Computed values

AgAl2O3Br (Cm) by HSE06 → calculated VBM–CBM gap 1.95 eV
hexagonal Ru2Si (P-62m, No. 189), on the lattice of Co2Si by rMS-RPBEl → calculated VBM–CBM gap 0.00 eV
PbTa2O6 (P4/mmm) by r2SCANh → calculated VBM–CBM gap 3.33 eV
monoclinic ZnMg2S3 (Cc, No. 9) by SCAN0 → calculated VBM–CBM gap 5.11 eV
orthorhombic Hg4MgSeTe4 (Imm2, No. 44), at 2 GPa by PBEsol → calculated VBM–CBM gap 0.00 eV
Al3P2As (Imm2), +1.5% biaxial strain in the (100) plane by r2SCAN → calculated VBM–CBM gap 1.69 eV
monoclinic Zr2Te3SeCl4 (Cm, No. 8) by LDA → calculated VBM–CBM gap 0.92 eV
orthorhombic Ga2HgAgLa (F222, No. 22) by LDA → calculated VBM–CBM gap 0.00 eV
rhombohedral Li4KNBr2 (R-3m, No. 166) by PBE0-1/3 → calculated VBM–CBM gap 3.41 eV
orthorhombic Al3As2Sb (Cmc21, No. 36) by HSE06 → calculated VBM–CBM gap 1.88 eV
orthorhombic Rh2Ta (Cmcm, No. 63), -3.6% biaxial strain in the (010) plane by LDA → calculated VBM–CBM gap 0.00 eV
triclinic Sb2SnSe5 (P1, No. 1), -0.8% biaxial strain in the (001) plane by HISS → calculated VBM–CBM gap 2.40 eV
tetragonal Hf4TiTaSi4 (P4/m, No. 83) by HSE06 → calculated VBM–CBM gap 0.00 eV
monoclinic Na4KRbH6 (C2/m, No. 12) by HISS → calculated VBM–CBM gap 4.46 eV
GdSiO (C2/m), +2% uniaxial strain along [11-20] by HSE06 → calculated VBM–CBM gap 0.89 eV
Cs3RbPd2Te4 (C2) by LDA → calculated VBM–CBM gap 0.68 eV